Simulation summary

1. CoCu2Al3 [No. 12]: DFT (LDA) (remark: doubtful: it includes the strain energy of another functional's geometry) energy of mixing ΔE_mix (reference states: CoAl and CuAl, both in space group Pm-3m) -34.68 meV atom⁻¹